Task: estimate the r2SCAN result for Y3Mg3Ir2Zn (space group P-62m).
Answer: plasma frequency 3.46 eV, rms Fermi velocity 4.15 ×10⁵ m/s, resistivity times mean free path 19.7 ×10⁻¹⁶ Ω m², lowest plasma frequency 2.66 eV, highest plasma frequency 4.66 eV and resistivity times mean free path along best axis 11.1 ×10⁻¹⁶ Ω m²

Q: What does r2SCAN give for Ti6IrGa3 (space group P21/m)?
A: The plasma frequency is 1.51 eV, the rms Fermi velocity is 1.67 ×10⁵ m/s, the resistivity times mean free path is 38.5 ×10⁻¹⁶ Ω m², the lowest plasma frequency is 1.42 eV, the highest plasma frequency is 1.64 eV and the resistivity times mean free path along best axis is 33.2 ×10⁻¹⁶ Ω m².